sulfur adatom on a clean ruthenium (0001) surface, at an adsorbate coverage of 0.99 per square nanometre / RPBE / shortest bond from adsorbate S to surface Ru 2.33 angstrom
H2S/RuO2(110) adsorption system with a bare substrate, molecularly adsorbed at 0.85 per nm² / vdW-DF2 (remark: at best metastable, as a reacted form is lower in r2SCAN+rVV10) / shortest bond from adsorbate S to surface Ru 2.55 angstrom